First-principles data

compound	case	theory	remark	result
SiN:H (Si-rich, amorphous, H content 13 at.%, model Si₅₂N₅₆H₁₆)	reaction Si-N + NH3 → Si-NH2 + H-N of one molecule with one Si-N bond, at one 1.78 Å bond picked as typical, with the attacked Si bonded to 3 N and 1 Si, and the leaving N to 3 Si at angles of 116° and 122° to the bond, at the transition state	r2SCAN+rVV10	the glass is a bond-switching model; the attacked bond doesn't fully break	imaginary wavenumber with the rest of the glass held still 1185 cm-1; distance from the attacked Si to the leaving N 2.01 Å; distance from the attacked Si to the molecule's N 1.93 Å; distance from the molecule's N to the transferred H 1.32 Å; distance from the leaving N to the transferred H 1.24 Å
Si₄₄N₆₂H₂₆ supercell representing amorphous SiN:H with 20 at% H	reaction Si-N + H2 → Si-H + H-N of one molecule with one Si-N bond, in the transition state of attack at Si bonded to 4 N, leaving N bonded to 3 Si at 119° and 129° to the reacting bond, a single 1.88 Å bond selected for low TS energy	r2SCAN+rVV10	the glass is a bond-switching model	imaginary wavenumber with the rest of the glass held still 320 cm-1; distance from the attacked Si to the leaving N 2.64 Å; distance from the attacked Si to the molecule's attacking H 1.87 Å; distance from the molecule's attacking H to the transferred H 0.81 Å; distance from the leaving N to the transferred H 1.81 Å
amorphous phase of HfO₂	reaction Hf-O + H2 → Hf-H + H-O of one molecule with one Hf-O bond, in the transition state of attack at Hf bonded to 6 O, leaving O bonded to 3 Hf at 101° and 139° to the reacting bond, a single 2.35 Å bond selected for low TS energy	r2SCAN+rVV10	a learned potential made the glass	imaginary wavenumber with the rest of the glass held still 586 cm-1; distance from the attacked Hf to the leaving O 2.66 Å; distance from the attacked Hf to the molecule's attacking H 2.25 Å; distance from the molecule's attacking H to the transferred H 1.00 Å; distance from the leaving O to the transferred H 1.23 Å
amorphous phase of AlN	reaction Al-N + H2 → Al-H + H-N of one molecule with one Al-N bond, at one 1.9 Å bond picked as typical, with the attacked Al bonded to 4 N, and the leaving N to 4 Al at angles of 112°, 116° and 121° to the bond, at the transition state	r2SCAN+rVV10	a learned potential made the glass; the attacked bond doesn't fully break	imaginary wavenumber with the rest of the glass held still 570 cm-1; distance from the attacked Al to the leaving N 2.11 Å; distance from the attacked Al to the molecule's attacking H 1.98 Å; distance from the molecule's attacking H to the transferred H 1.08 Å; distance from the leaving N to the transferred H 1.22 Å
hydrogenated amorphous silicon carbon nitride (SiCN:H) with 21 at.% H (model composition Si₄₆N₃₂C₂₆H₂₈)	reaction Si-N + H2O → Si-OH + H-N of one molecule with one Si-N bond, at one 1.79 Å bond picked for a low transition state and for a low product, with the attacked Si bonded to 1 H and 3 N, and the leaving N to 3 Si at angles of 89° and 120° to the bond, at the transition state	r2SCAN+rVV10	the glass is a bond-switching model; the highest of 2 saddles	imaginary wavenumber with the rest of the glass held still 56 cm-1; distance from the attacked Si to the leaving N 1.84 Å; distance from the attacked Si to the molecule's O 2.80 Å; distance from the molecule's O to the transferred H 0.98 Å; distance from the leaving N to the transferred H 1.98 Å
Si₂₈B₆P₄O₇₅ model of BPSG with three B and two P for every 14 Si	reaction Si-O + H2O → Si-OH + H-O of one molecule with one Si-O bond, at one typical 1.64 Å bond of the attacked SiO4 unit, leaving O shared by 2 Si with a bond angle of 128°, transition-state values	r2SCAN+rVV10	the glass is a bond-switching model; a higher saddle may lie on the way	imaginary wavenumber with the rest of the glass held still 20 cm-1; distance from the attacked Si to the leaving O 1.86 Å; distance from the attacked Si to the molecule's O 1.83 Å; distance from the molecule's O to the transferred H 1.47 Å; distance from the leaving O to the transferred H 1.04 Å
amorphous phase of Al₂SiO₅	reaction Si-O + NH3 → Si-NH2 + H-O of one molecule with one Si-O bond, TS for a single representative bond with d(Si–O) = 1.57 Å, ∠Si–O–Al = 162°, attacked Si bonded to 4 O, leaving O to 1 Si + 1 Al	r2SCAN+rVV10	a learned potential made the glass; other bonds change too; the attacked bond doesn't fully break	imaginary wavenumber with the rest of the glass held still 241 cm-1; distance from the attacked Si to the leaving O 1.77 Å; distance from the attacked Si to the molecule's N 1.84 Å; distance from the molecule's N to the transferred H 1.53 Å; distance from the leaving O to the transferred H 1.06 Å
P-doped silica glass (PSG, atomic P/Si = 1/8, Si₃₂P₄O₇₄ supercell)	reaction P-O + HF → P-F + H-O of one molecule with one P-O bond, at one 1.58 Å bond picked for a low transition state, with the attacked P bonded to 4 O, and the leaving O to 1 P and 1 Si at an angle of 137° to the bond, at the transition state	r2SCAN+rVV10	the glass is a bond-switching model; other bonds change too; the highest of 2 saddles; the H passes by way of another atom; a higher saddle may lie on the way	imaginary wavenumber with the rest of the glass held still 57 cm-1; distance from the attacked P to the leaving O 2.24 Å; distance from the attacked P to the molecule's F 1.57 Å; distance from the molecule's F to the transferred H 3.17 Å; distance from the leaving O to the transferred H 1.67 Å
hydrogenated amorphous silicon carbide (SiC:H) with 42% H (modelled as Si40C44H60)	reaction Si-H + NH3 → Si-NH2 + H2 of one molecule with one Si-H bond, at one 1.48 Å bond picked as typical, with the attacked Si bonded to 1 H, 1 C and 2 Si, and the leaving H to 1 Si, at the transition state	r2SCAN+rVV10	the glass is a bond-switching model; a higher saddle may lie on the way	imaginary wavenumber with the rest of the glass held still 455 cm-1; distance from the attacked Si to the leaving H 2.40 Å; distance from the attacked Si to the molecule's N 1.85 Å; distance from the molecule's N to the transferred H 1.14 Å; distance from the leaving H to the transferred H 1.22 Å
amorphous phase of Zr₂Al₂O₇	reaction Al-O + H2O → Al-OH + H-O of one molecule with one Al-O bond, at one 2.08 Å bond picked as typical, with the attacked Al bonded to 5 O, and the leaving O to 2 Al and 2 Zr at angles of 91°, 94° and 109° to the bond, at the transition state	r2SCAN+rVV10	a learned potential made the glass; other bonds change too	imaginary wavenumber with the rest of the glass held still 405 cm-1; distance from the attacked Al to the leaving O 2.71 Å; distance from the attacked Al to the molecule's O 2.14 Å; distance from the molecule's O to the transferred H 1.15 Å; distance from the leaving O to the transferred H 1.31 Å
amorphous MgSiO3	reaction Si-O + HF → Si-F + H-O of one molecule with one Si-O bond, at one 1.59 Å bond picked for a low transition state, with the attacked Si bonded to 4 O, and the leaving O to 1 Si and 2 Mg at angles of 90° and 135° to the bond, at the transition state	r2SCAN+rVV10	a learned potential made the glass; other bonds change too; the highest of 2 saddles; the attacked bond doesn't fully break	imaginary wavenumber with the rest of the glass held still 67 cm-1; distance from the attacked Si to the leaving O 1.68 Å; distance from the attacked Si to the molecule's F 2.17 Å; distance from the molecule's F to the transferred H 1.58 Å; distance from the leaving O to the transferred H 1.00 Å
H-free amorphous silicon oxycarbide with 9 at.% C (Si₄₂C₁₀O₆₄ model)	reaction Si-C + NH3 → Si-NH2 + H-C of one molecule with one Si-C bond, at one 1.94 Å bond picked for a low transition state, with the attacked Si bonded to 3 O and 1 C, and the leaving C to 4 Si at angles of 106°, 110° and 114° to the bond, at the transition state	r2SCAN+rVV10	the glass is a bond-switching model	imaginary wavenumber with the rest of the glass held still 321 cm-1; distance from the attacked Si to the leaving C 3.25 Å; distance from the attacked Si to the molecule's N 1.78 Å; distance from the molecule's N to the transferred H 1.17 Å; distance from the leaving C to the transferred H 1.58 Å
Si₃₀B₈O₇₂ model of borosilicate glass with four B for every 15 Si	reaction Si-O + HF → Si-F + H-O of one molecule with one Si-O bond, at one typical 1.61 Å bond of the attacked SiO4 unit, leaving O shared by 2 Si with a bond angle of 148°, transition-state values	r2SCAN+rVV10	the glass is a bond-switching model	imaginary wavenumber with the rest of the glass held still 256 cm-1; distance from the attacked Si to the leaving O 1.80 Å; distance from the attacked Si to the molecule's F 1.89 Å; distance from the molecule's F to the transferred H 1.29 Å; distance from the leaving O to the transferred H 1.09 Å
organosilicate glass (SiCOH) with two methyl groups to three Si (modelled as Si27C18O45H54)	reaction Si-O + HF → Si-F + H-O of one molecule with one Si-O bond, at one 1.64 Å bond picked for a low product, with the attacked Si bonded to 3 O and 1 C, and the leaving O to 2 Si at an angle of 134° to the bond, at the transition state	r2SCAN+rVV10	the glass is a bond-switching model	imaginary wavenumber with the rest of the glass held still 314 cm-1; distance from the attacked Si to the leaving O 1.80 Å; distance from the attacked Si to the molecule's F 2.02 Å; distance from the molecule's F to the transferred H 1.27 Å; distance from the leaving O to the transferred H 1.10 Å
amorphous phase of Si₄O₅N₂	reaction Si-O + HF → Si-F + H-O of one molecule with one Si-O bond, at one typical 1.62 Å bond of the attacked SiO4 unit, leaving O shared by 2 Si with a bond angle of 131°, transition-state values	r2SCAN+rVV10	a learned potential made the glass	imaginary wavenumber with the rest of the glass held still 233 cm-1; distance from the attacked Si to the leaving O 1.77 Å; distance from the attacked Si to the molecule's F 1.93 Å; distance from the molecule's F to the transferred H 1.37 Å; distance from the leaving O to the transferred H 1.06 Å
amorphous phase of CaMgSi₂O₆	reaction Mg-O + H2O → Mg-OH + H-O of one molecule with one Mg-O bond, at one 2.01 Å bond picked as typical, with the attacked Mg bonded to 6 O, and the leaving O to 1 Si, 2 Mg and 1 Ca at angles of 100°, 110° and 126° to the bond, at the transition state	r2SCAN+rVV10	a learned potential made the glass; other bonds change too; the attacked bond doesn't fully break	imaginary wavenumber with the rest of the glass held still 520 cm-1; distance from the attacked Mg to the leaving O 2.06 Å; distance from the attacked Mg to the molecule's O 1.97 Å; distance from the molecule's O to the transferred H 2.85 Å; distance from the leaving O to the transferred H 0.98 Å
SiBCN glass (H atomic fraction 8%, model stoichiometry Si₂₈B₂₄N₅₄C₈H₁₀)	reaction Si-N + HF → Si-F + H-N of one molecule with one Si-N bond, at one 1.74 Å bond picked as typical, with the attacked Si bonded to 4 N, and the leaving N to 1 B and 2 Si at angles of 116° and 121° to the bond, at the transition state	r2SCAN+rVV10	the glass is a bond-switching model; other bonds change too; the attacked bond doesn't fully break	imaginary wavenumber with the rest of the glass held still 772 cm-1; distance from the attacked Si to the leaving N 1.85 Å; distance from the attacked Si to the molecule's F 2.09 Å; distance from the molecule's F to the transferred H 1.16 Å; distance from the leaving N to the transferred H 1.31 Å
amorphous phase of Sc₂O₃	reaction Sc-O + H2O → Sc-OH + H-O of one molecule with one Sc-O bond, at one 2.11 Å bond picked for a low transition state and for a low product, with the attacked Sc bonded to 6 O, and the leaving O to 4 Sc at angles of 101°, 104° and 113° to the bond, at the transition state	r2SCAN+rVV10	a learned potential made the glass; the attacked bond doesn't fully break	imaginary wavenumber with the rest of the glass held still 237 cm-1; distance from the attacked Sc to the leaving O 2.26 Å; distance from the attacked Sc to the molecule's O 2.28 Å; distance from the molecule's O to the transferred H 1.24 Å; distance from the leaving O to the transferred H 1.18 Å
amorphous SiOCN with 11% H (modelled as Si40O40N18C10H14)	reaction Si-N + H2O → Si-OH + H-N of one molecule with one Si-N bond, at one 1.75 Å bond picked for a low product, with the attacked Si bonded to 2 O and 2 N, and the leaving N to 3 Si at angles of 125° and 126° to the bond, at the transition state	r2SCAN+rVV10	the glass is a bond-switching model	imaginary wavenumber with the rest of the glass held still 971 cm-1; distance from the attacked Si to the leaving N 1.90 Å; distance from the attacked Si to the molecule's O 1.99 Å; distance from the molecule's O to the transferred H 1.29 Å; distance from the leaving N to the transferred H 1.24 Å
amorphous Ta2O5	reaction Ta-O + H2 → Ta-H + H-O of one molecule with one Ta-O bond, at one 1.98 Å bond picked for a low transition state and for a low product, with the attacked Ta bonded to 5 O, and the leaving O to 2 Ta at an angle of 105° to the bond, at the transition state	r2SCAN+rVV10	a learned potential made the glass; other bonds change too; reducing the cations instead may be far more favourable; the attacked bond doesn't fully break	imaginary wavenumber with the rest of the glass held still 468 cm-1; distance from the attacked Ta to the leaving O 2.11 Å; distance from the attacked Ta to the molecule's attacking H 3.25 Å; distance from the molecule's attacking H to the transferred H 1.13 Å; distance from the leaving O to the transferred H 1.14 Å
hydrogenated amorphous silicon carbon nitride (SiCN:H) with 39 at.% H (model composition Si₃₆N₂₂C₂₈H₅₄)	reaction Si-CH3 + HCl → Si-Cl + CH4 of one molecule with one Si-CH3 bond, at one 1.87 Å bond picked as typical, with the attacked Si bonded to 1 H and 3 C, and the leaving C to 3 H and 1 Si at angles of 105°, 113° and 114° to the bond, at the transition state	r2SCAN+rVV10	the glass is a bond-switching model; the highest of 2 saddles; a higher saddle may lie on the way	imaginary wavenumber with the rest of the glass held still 327 cm-1; distance from the attacked Si to the leaving C 2.14 Å; distance from the attacked Si to the molecule's Cl 3.86 Å; distance from the molecule's Cl to the transferred H 1.92 Å; distance from the leaving C to the transferred H 1.21 Å
amorphous phase of Si₂N₂O	reaction Si-N + NH3 → Si-NH2 + H-N of one molecule with one Si-N bond, transition state for attack at the Si of one SiN4 unit, on a typical 1.75 Å bond whose leaving N is shared by 3 Si at 90° and 151° to it	r2SCAN+rVV10	a learned potential made the glass; other bonds change too; the highest of 2 saddles; leaves out any barrier to the bond's final parting	imaginary wavenumber with the rest of the glass held still 649 cm-1; distance from the attacked Si to the leaving N 1.82 Å; distance from the attacked Si to the molecule's N 2.99 Å; distance from the molecule's N to the transferred H 1.75 Å; distance from the leaving N to the transferred H 1.16 Å
amorphous organosilica (SiCOH) with a quarter of its siloxane linkages replaced by Si-CH₂-Si (represented by Si₃₂C₁₆O₄₈H₃₂)	reaction Si-C + H2 → Si-H + H-C of one molecule with one Si-C bond, transition structure for one typical scissile bond (originally 1.88 Å), attack at Si bearing 2 O and 2 C, leaving-group C attached to 2 H and 2 Si at 107°, 108° and 118° to the intact bond	r2SCAN+rVV10	the glass is a bond-switching model; other bonds change too	imaginary wavenumber with the rest of the glass held still 1217 cm-1; distance from the attacked Si to the leaving C 2.32 Å; distance from the attacked Si to the molecule's attacking H 1.68 Å; distance from the molecule's attacking H to the transferred H 1.11 Å; distance from the leaving C to the transferred H 1.35 Å
amorphous Si₃₆F₈O₆₈ representing fluorosilicate glass (SiOF) with 7 at.% F	reaction Si-F + HCl → Si-Cl + HF of one molecule with one Si-F bond, at one 1.58 Å bond picked for a low transition state, with the attacked Si bonded to F at 1.58, O at 1.61, O at 1.61 and O at 1.61 Å, and the leaving F to 1 Si, at the transition state	r2SCAN+rVV10	the glass is a bond-switching model	imaginary wavenumber with the rest of the glass held still 361 cm-1; distance from the attacked Si to the leaving F 1.86 Å; distance from the attacked Si to the molecule's Cl 2.38 Å; distance from the molecule's Cl to the transferred H 1.58 Å; distance from the leaving F to the transferred H 1.12 Å